Calculated properties

Q: What does HSE06 on r²SCAN+rVV10 geometries give for B3-type AlN with cation-site occupancies of 37.5% Mg and 12.5% Mo (relaxed lattice parameters and positions (zero stress), one Al24Mg18Mo6N48 SQS, no configurational averaging) (remark: this method missed its lab check)?
A: The computed energy gap (counting any defect levels) is 1.20 eV.

Task: estimate the harmonic transition-state theory on r²SCAN+rVV10//rev-vdW-DF2 result for HCOOH* decomposition to COOH* + H* over Mo(110) in the presence of coadsorbed ethylcyclopentadienyl (EtCp) at 2.3 nm⁻² (simulation cell of 1.75 nm² in the surface plane) (remark: the same calculation in rev-vdW-DF2 missed its lab check on clean surfaces' barriers; the barrier may be far too high, as the path may not begin at the reactant's lowest pose; any barrier to entering the layer is left out).
Answer: log10 of the probability of reaction per impinging gas molecule at 300 °C, provided the layer does not block it 0.0

Task: estimate the rev-vdW-DF2//r²SCAN+rVV10 result for the etch step (*Si)2(*SiH)SiH + HCl(g) → (*Si)2SiHCl + *SiH2 (HCl breaking the Si-Si dimer bond; doped with P; P in place of a subsurface Si, two bonds from the site) on Si(100)-(2×1):H with one H per dimer atom (periodic slab with a lateral area of 1.18 nm²) (remark: r2SCAN+rVV10 missed its lab check on barriers; a state is metallic, and so sensitive to the k-mesh; for very heavy doping, and the dopant's effect is uncertain by about 0.1 eV).
Answer: activation energy Ea with respect to the adsorbed reactant state 1.19 eV and overall Ea (max. rise from any state to a later state) 1.19 eV

Q: What does HSE06 ΔSCF on r²SCAN geometries give for carbon on the boron site next to carbon on the boron site (C(B)–C(B)) in cubic boron nitride (charge 0, atom: N with 2 C at 1.47 Å and 2 B at 1.59 Å, 1.5 Å from the defect) (remark: such values missed their lab check)?
A: The N 1s core-level binding energy shift from the defect-free crystal is 1.81 eV.

Task: estimate the PBEsol on HSE06 geometries result for an O vacancy with 2 N in place of 2 O beside it (charge +5; spin moment 1 μB; 1.4 Å into the amorphous InGaZnO4 from the interface; nearest its centre are O at 1.6 Å, O at 2.1 Å and N at 2.1 Å) in a stack of SiO2 on InGaZnO4 (both amorphous) (remark: atoms' shifts narrowly missed their lab check; one small model of the interface; includes a wider rearrangement of the stack; an unsure alignment; atoms move off their sites; the defect has rebonded away from its first site).
Answer: defect-induced O 1s core-level binding-energy shift without final-state effects, for an individual atom 5.0 Å from the defect centre 0.42 eV

Q: What does r²SCAN+rVV10 give for the etch step *Zr + *OH + HF(g) + HF(g) → *Zr-F + HF(g) + H2O(g) (HF turning OH into H2O, with a second HF as the proton's relay) on hydroxylated monoclinic ZrO2(001) with 7.5 bridging OH per nm² (periodic slab with a lateral area of 1.07 nm²)?
A: The length of the newly formed Zr–F bond in the product is 1.98 Å.

Task: estimate the DFT-HSE06 result for strontium on the indium site (Sr(In)) in ordered In0.125Al0.875N (Cm) (alloy with an ordered atomic arrangement) (remark: a further charge may be stable; not checked against measurements).
Answer: lowest stable defect charge state -1 e

Q: What does r²SCAN-D4/SMD//B3LYP-D4 give for the aqueous cleavage of the Si-O bond of SiF3-OZr(OH)3 (a cluster model of a silicate of Zr) by water (helped by H3PO4) (3 further explicit waters, etchant at 1 mol/L, associative path) (remark: this method missed its lab check; the metal has fewer neighbors than in many solids, so may react far more easily than its film; the metal may hold too few waters; forms with a further bridge, which can be much lower, were left out)?
A: The free energy of activation ΔG_act (25 °C, max. rise from reactants or any prior minimum, even off-path) is 36.0 kJ/mol and the log10 of the Eyring rate constant per bond (s⁻¹) at 25 °C and 1 M etchant is 6.5.